Computed values

α-Al2O3 (R-3c), pair made of a Ga dopant on an Al site and a C dopant on an Al site, charge +1, C1 symmetry, local vibrational mode: the highest of 3
functional: PBEsol at r²SCAN's lattice
remark: its lab check passed, but had no case like this
harmonic wavenumber: 1402 cm-1

α-cristobalite SiO2(101) with single silanols (one OH per surface Si) at 4.9 per nm², reaction Y-O-H* + Hf(NMe2)4 → Y-O-Hf(NMe2)3* + HNMe2 (next cycle's ligand exchange; following O-H* + YCp3 → O-Y(C5H5)2* + CpH and then O-Y(C5H5)2* + H2O → O-Y(C5H5)(OH)* + CpH and then O-Y(C5H5)(OH)* + H2O → O-Y(OH)2* + CpH; the grafted Y is bonded to three O and one OH of the surface), 1.63 nm² surface cell
functional: transition-state theory on HSE06-D3(BJ)//r²SCAN+rVV10
remark: r2SCAN+rVV10 missed its lab check on barriers; a barrierless path may exist; a lower path may exist; a surface group had already gained or lost an atom, unlike in the equation; the reference surface relaxed to a lower form; the starting fragment isn't quite the equation's
log10 of the rate constant of crossing the barrier in s⁻¹ (from the adsorbed state, 100 °C): 10.3
log10 of the rate constant of crossing the barrier in s⁻¹ (from the adsorbed state, 200 °C): 10.8
log10 of the rate constant of crossing the barrier in s⁻¹ (from the adsorbed state, 300 °C): 11.1
log10 of the rate constant of crossing the barrier in s⁻¹ (from the adsorbed state, 400 °C): 11.3

Ti(CH3CH(CH2)CH3)I3* on Al-terminated Al3Ti(110)
functional: optB88-vdW//rev-vdW-DF2
remark: the same calculation in rev-vdW-DF2 missed its lab check
formation energy (against Ti(s), CH4(g), HI(g) and H2(g)): -3.36 eV

SiH(CH3)3 + AlCl3 → SiHCl(CH3)2 + Al(CH3)Cl2 (gas-phase ligand exchange)
functional: ωB97M-V//ωB97X-D3(BJ)
remark: not checked against measurements
activation enthalpy at 298 K (from separated reactants, singlet path): 102.5 kJ/mol

bare Ru(0001) surface, RuO4 adsorbed on a full inhibitor layer of N,N-dimethylaniline (bound by PhNMe2 → C8H10N* + ½ H2; 1.9 per nm²), less one molecule per cell,, 1.57 nm² supercell
functional: transition-state theory on r²SCAN+rVV10
remark: not checked against measurements; with estimated vibrations
Arrhenius activation energy of molecular desorption (250 °C): 4.77 eV
log10 of the prefactor of molecular desorption in s⁻¹ (250 °C): 17.7
log10 of the rate constant of molecular desorption in s⁻¹ (150 °C): -39.1
log10 of the rate constant of molecular desorption in s⁻¹ (250 °C): -28.2
log10 of the rate constant of molecular desorption in s⁻¹ (350 °C): -20.8

tetragonal (P42/nmc) ZrO2 with Si on 6.25% of the cation sites and uncompensated vacancies on 3.12% of the O sites, stress-free, one quasi-random Zr30Si2O62 cell
functional: HSE06 on r²SCAN+rVV10 geometries
remark: the same calculation in r2SCAN+rVV10 missed its lab check
energy relative to the polar Pca21 phase: -20.1 meV per formula unit

ytterbium-doped zinc blende AlN, 4.17 at.% on the cation sublattice, σ = 0, single SQS configuration, Al46Yb2N48
functional: HSE06 on r²SCAN+rVV10 geometries
remark: not checked against measurements; 4f levels left out
highest filled level relative to the wurtzite phase's (aligned at the anions): -0.08 eV
lowest empty level relative to the wurtzite phase's (aligned at the anions): -1.08 eV

gas-phase reaction TaH2 → TaH + H
functional: a collision-limit estimate on r²SCAN-D4//PBE0-D3(BJ)
remark: not checked against measurements; spin-orbit coupling is treated only roughly; a ground state's spin is unsure
log10 of an upper bound on the high-pressure rate constant in s⁻¹ (200 °C): -19.0
log10 of an upper bound on the high-pressure rate constant in s⁻¹ (300 °C): -13.1
log10 of an upper bound on the high-pressure rate constant in s⁻¹ (400 °C): -8.9

the reaction Al(N(CH3)2)2Br* → Al(N(CH3)2)Br* + N(CH3)2* on Al-terminated Al3Ta(110)
functional: rev-vdW-DF2
remark: this method missed its lab check
activation barrier from the adsorbed reactant: 0.96 eV
energy of the transition state relative to the gas-phase reactant: -2.19 eV

H-terminated Si(111) (one H per surface Si atom), etch step (*Si)SiH3 + HF(g) + H2O(g) → *SiH + H2O(g) + SiH3F(g) (HF breaking the last Si-Si back bond, with H2O as the proton's relay), 1.15 nm² surface cell
functional: transition-state theory on rev-vdW-DF2//r²SCAN+rVV10
remark: r2SCAN+rVV10 missed its lab check on barriers
log10 of the rate constant of crossing the barrier in s⁻¹ (from the adsorbed state, 25 °C): -11.6
log10 of the rate constant of crossing the barrier in s⁻¹ (from the adsorbed state, 250 °C): -2.8
log10 of the rate constant of crossing the barrier in s⁻¹ (from the adsorbed state, 600 °C): 1.8

NHN/Mo(321) adsorption system
functional: rev-vdW-DF2
net Bader charge on the adsorbate: -1.37 e
work function change on adsorption (one adsorbate per 1.11 nm²): -0.20 eV
highest harmonic wavenumber of the adsorbate: 3256 cm-1

alpha-AlF3 (R-3c), Sb on Al's site
functional: r2SCAN
unpaired electrons (charge +2): 0.0
unpaired electrons (charge +1): 1
unpaired electrons (charge 0): 0.0
unpaired electrons (charge -2): 0.0
local moment on the Sb atom (charge +1, in its PAW sphere): 0.37 μB

a-In-Zn-O (cation ratio In:Zn = 1:2), Zn atom (neighbours O at 1.89, 1.93 and 2.03 Å; H at 1.66 Å; nearest metal Zn at 2.90 Å; 1.66 Å from the defect) at interstitial H (charge 0; as H on metal; nearest metals Zn at 1.7 Å, Zn at 1.8 Å, Zn at 2.5 Å, Zn at 3.1 Å and In at 3.3 Å)
functional: HSE06 on r²SCAN geometries
remark: a learned potential made the glass; the structure isn't a minimum in HSE06; this form is never the stable one in HSE06
net s spin on the atom (in its PAW sphere): -0.001 electrons
net p spin on the atom (in its PAW sphere): 0.028 electrons
net d spin on the atom (in its PAW sphere): 0.036 electrons

gas-phase reaction PMeCl2 → PCl2 + Me
functional: a collision-limit estimate on CCSD(T)//PBE0-D3(BJ)
remark: not checked against measurements
log10 of an upper bound on the high-pressure rate constant in s⁻¹ (200 °C): -13.8
log10 of an upper bound on the high-pressure rate constant in s⁻¹ (300 °C): -8.2
log10 of an upper bound on the high-pressure rate constant in s⁻¹ (400 °C): -4.3

Ge-N bond breaking by aqueous HF etchant on surface-oxidized Ge nitride (surface cluster model Ge(OH)3-NHGe(OH)3), microsolvated by 3 extra waters, 1 mol/L etchant, associative route
functional: LC-ωPBE-D3(BJ)/SMD//B3LYP-D4
remark: this method missed its lab check
Gibbs energy of the reactant complex relative to the separated reactants (25 °C): 19.6 kJ/mol
Gibbs energy of the first transition state relative to the separated reactants (Ge-F forms and H transfer, 25 °C): 29.6 kJ/mol
Gibbs energy of the first intermediate relative to the separated reactants (adduct, 25 °C): 21.3 kJ/mol
Gibbs energy of the second transition state relative to the separated reactants (H transfer, 25 °C): 25.9 kJ/mol
Gibbs energy of the second intermediate relative to the separated reactants (adduct, 25 °C): -14.6 kJ/mol
Gibbs energy of the third transition state relative to the separated reactants (Ge-N breaks, 25 °C): 8.9 kJ/mol

[Ag(OH)(H2O)] dissolved in water, geometry: linear, multiplicity: 1
functional: ωB97M-V/SMD//B3LYP-D4 with 12 explicit outer waters
mean total intrinsic atomic orbital charge on the outer waters: -0.01 e